Task: estimate the HSE06 ΔSCF on r2SCAN+rVV10 geometries result for a surface Si atom (bonded to 3 Si, and to C of the adsorbate; 1.0 Å below the adsorbate-free surface's top heavy atom) beside intact adsorbed acetylacetone (enol) on (2×2) adatom and rest-atom reconstruction of bare Si(111) (areal coverage of 0.65 per square nanometer) (remark: the real surface's full reconstruction is left out; at best metastable, as a reacted form is lower).
Answer: BE(Si 2p3/2) relative to E_vac of the surface prior to adsorption (single-line experimental calibration) 104.23 eV and Si 2p3/2 core-level shift with respect to the substrate line 0.12 eV

Q: What does HSE06 ΔSCF on r2SCAN+rVV10 geometries give for a Si atom (in C6H18N3Si; bonded to H and 3 N, and to N of the surface) of reacted SiH(NMe2)3 (split into C6H18N3Si (on N and Si) and H (on N)) on clean β-Si3N4(0001) surface (areal coverage of 0.67 per square nanometer) (remark: its lab check passed, but had no case like this; the surface is metastable, as it has a lower form; other products may be lower)?
A: The BE(Si 2p3/2) relative to E_vac of the surface prior to adsorption (single-line experimental calibration) is 107.52 eV and the Si 2p3/2 core-level shift with respect to the substrate line is 0.70 eV.